Computed values

PET-MAD-S 1.6 (machine-learned potential) predicts that Cd5HgTe6 in #156 has a heat of formation of -0.5 eV per atom.

HISS predicts that VRh in #10 has a calculated band-gap energy of 0.0 eV.

vdW-DF-cx gives MgLaAgAu in #160 a heat of formation of -0.5 eV per atom.

MACE-MPA-0 (machine-learned potential) predicts that Zr3CuZn2 in #99 has a heat of formation of -0.2 eV per atom.